ZnMnSn2O6 (space group No. 146)
functional: r2SCAN+U and HSE06
elastic stiffness C15: 7.3 GPa